We ran RPBE//r²SCAN+rVV10 on the etch step F2(g) → F (on a further Si and a further Si) + F (on the site's own Si), with the surface's Si-Si parted (the first reaction of F2 near the Si-Ge back bond of (*Ge)2SiF2; once the site has reacted with 1 F2; Ge in place of three of the site's Si neighbours) on Si(100)-(2×1) slab fully F-capped at the dimers, one F per dimer atom (1.18 nm² surface cell) (remark: r2SCAN+rVV10 missed its lab check on barriers; another bond may react more easily; the saddle may be that of another motion) and found that its barrier height measured from the adsorbed state is 0.17 eV, its saddle-point energy relative to the separated reactants is 0.33 eV, its backward reaction barrier is 5.52 eV and its E_a,overall (largest rise from any state to a later one) is 0.33 eV.

We ran rev-vdW-DF2//r²SCAN+rVV10 on the etch step (*O)3Si(OSi(CH3)3) + HF(g) → (*O)3SiF + Si(CH3)3(OH)(g) (HF replacing OSi(CH3)3) on amorphous SiO2 with 2.1 OSiMe3 and 2.1 OH per nm² (at the Si that starts bonded to O at 1.59, O at 1.61, O at 1.65 and O at 1.65 Å, whose 1.59 Å bond breaks, 1.45 nm² cell) (remark: r2SCAN+rVV10 missed its lab check on barriers; one patch of a glass that a learned potential made; one site of one small amorphous model) and found that its barrier height ΔE‡ above the adsorbed pre-reaction complex is 1.03 eV, its saddle-point energy relative to the separated-reactant asymptote is 0.61 eV and its activation energy of the reverse reaction starting from the adsorbed products is 1.00 eV.

When the reaction Ge (second layer) + Si (top layer) → Ge (top layer) + Si (second layer) (direct exchange between the top two layers; the two bonded atoms swap places directly, with no adatom or vacancy to help) on clean Si(001)-2×1 with −3.0% in-plane biaxial strain (2.22 nm² surface cell) is calculated with HSE06-D3(BJ)//r²SCAN+rVV10 (remark: not checked against measurements; a bare dimer is flat rather than buckled in some state; its electronic state is in doubt), the E_act is 1.51 eV, the backward reaction barrier is 1.87 eV and the E_a,overall (largest energy increase from any state to a later one) is 1.61 eV.

When the reaction Ru(chd)(CO)3 → Ru(chd)(CO)2* + CO* (Ru(chd)(CO)3 = tricarbonyl(1,3-cyclohexadiene)ruthenium) at a full inhibitor layer of butanal (bound by butanal → C4H7O* + ½ H2; 5.6 per nm²), less one molecule per cell, on clean TiN(100) (1.78 nm² supercell) is calculated with r²SCAN+rVV10 (remark: not checked against measurements; its electronic state is in doubt), the barrier height measured from the adsorbed state is 1.79 eV.

When the etch step *ReO + *O → ReO2(g) (the Re is an adatom, and takes O from the terrace) on O-covered Re(0001) (8.6 O atoms per nm² on the terrace) (1.05 nm² surface cell) is calculated with RPBE//r²SCAN+rVV10 (remark: not checked against measurements), the E_act is 0.89 eV.

When the reaction Cl* + BuSH → SBu* + HCl (BuSH = butanethiol) on chlorinated m-HfO2(-111) (2.3 terminal Cl/nm², 6.9 bridging Cl/nm²) (1.31 nm² supercell) is calculated with HSE06-D3(BJ)//r²SCAN+rVV10 (remark: r2SCAN+rVV10 missed its lab check on barriers; includes the strain of a crowded layer), the barrier height measured from the adsorbed state is 1.69 eV and the ΔE‡ relative to the separated reactants is 1.04 eV.

When the reaction ZrCl4 → ZrCl3* + Cl* on a-Si3N4 with an areal density of 4.3 per nm² for NH2 and 4.3 per nm² for NH (1.16 nm² supercell) is calculated with rev-vdW-DF2//r²SCAN+rVV10 (remark: r2SCAN+rVV10 missed its lab check on barriers; its edge-sharing tetrahedra may be unusually reactive; one patch of a glass that a learned potential made; the slab has a lower form), the barrier height measured from the adsorbed state is 1.30 eV and the ΔE‡ relative to the separated reactants is -0.56 eV.

When the reaction C6H11O* + H2O → C6H12O + OH* at a full inhibitor layer of 3-hexyne (bound by hexyne + H* → C6H11*; 2.7 per nm²) on amorphous TiO2 surface with an OH density of 4.1 nm⁻² (1.46 nm² supercell) is calculated with optB88-vdW//r²SCAN+rVV10 (remark: r2SCAN+rVV10 missed its lab check on layers' densities and losses; one patch of a glass that a learned potential made), the barrier height measured from the adsorbed state is 0.93 eV, the ΔE‡ relative to the separated reactants is 0.14 eV, the ΔE_rxn (separated reactants → adsorbed products) is -0.13 eV, the energy of the separated products relative to the separated reactants is 0.70 eV and the product desorption energy is 0.83 eV.